compound	space group	case	theory	remark	E_f [eV]
PdCuAl2	P4/mmm, No. 123	neutral copper antisite on the aluminum site (Cu_Al), 32-atom cell, from the pure elements	HSE06	doubtful: it includes the strain energy of another functional's geometry	0.3
Fe5Co2Ni	Pm	neutral Ni vacancy, 32-atom cell, from the pure elements	r2SCAN+rVV10	doubtful: it includes the strain energy of another functional's geometry	2.3